crystal; system; functional; remark; result
hydroxyl-terminated α-Al2O3(0001) at a bridging OH coverage of 15.3 nm⁻²; In atom (bonded to 6 O, and to O of the surface) of intact adsorbed In(acac)3, adsorbed at an areal density of 0.73/nm²; r2SCAN on r2SCAN+rVV10 geometries; -; "net Bader charge of the indium atom in the ground state 2.08 e; final-state Bader charge of In, including the core-hole charge 2.52 e; screening electrons gained by the adsorbate with the core hole (Bader count, which overstates charge transfer) 0.16"
bare bixbyite In2O3(111); "surface In atom (bonded to 5 O, and to Cl of the adsorbate; 0.8 Å below the adsorbate-free surface's top heavy atom) beside reacted ZrCl4 (split into Cl3Zr (on In and O) and Cl (on In)), coverage 0.56 per nm²"; r2SCAN on r2SCAN+rVV10 geometries; other products may be lower; "net Bader charge of the indium atom in the ground state 1.90 e; final-state Bader charge of In, including the core-hole charge 2.31 e"
an extra In atom in amorphous HfO2; charge +3, mean over cells' lowest sites; r²SCAN; a learned potential made the glass; "atoms-in-molecules (AIM) charge on In 1.96 e; total spin moment M_tot 0.0 μ_B"